First-principles data

DFT-r2SCAN gives InAs (F-43m) (in uniaxial strain normal to (110), lateral lattice held) an In-As bond length (most elongated bond of this type) under a tensile strain of 15% of 2.874 Å, an In-As bond length (most elongated bond of this type) under a tensile strain of 18% of 2.927 Å, an In-As bond length (most elongated bond of this type) under a tensile strain of 21% of 2.983 Å, an In-As bond length (most elongated bond of this type) under a tensile strain of 24% of 3.047 Å, an In-As bond length (most elongated bond of this type) under a tensile strain of 27% of 3.110 Å and an In-As bond length (most elongated bond of this type) under a tensile strain of 30% of 3.173 Å.